Computed values

With r2SCAN+rVV10 with HSE06 band edges, we obtain for copper gallium diselenide (110) (I-42d) covered by YNiSb(110) (F-43m) a valence band step from CuGaSe2 to YNiSb of 0.548 eV and a conduction band step from CuGaSe2 to YNiSb of -0.415 eV.
Calculations on TiTc(100) (Pm-3m) grown on ScPt3(100) (Pm-3m) with r2SCAN+rVV10 yield a work of separation per unit area of 4.12 J m-2, a shortest distance across the interface of 2.50 angstrom and a ΔΦ (TiTc relative to ScPt3) of -1.16 eV.
With HSE06 + spin-orbit coupling, we obtain for the Si0.09375Ge0.90625/Cd0.25Mg0.75S heterojunction on GaAs(110) a valence band step from Cd0.25Mg0.75S to Si0.09375Ge0.90625 of 2.88 eV, a theoretical bandgap of Si0.09375Ge0.90625 of 0.745 eV and a theoretical bandgap of Cd0.25Mg0.75S of 3.71 eV.
Calculations on InOCl on InSe with r2SCAN+rVV10 with HSE06 band edges (remark: this method failed a lab check: barrier for holes) yield a valence band step from InOCl to InSe of 2.24 eV.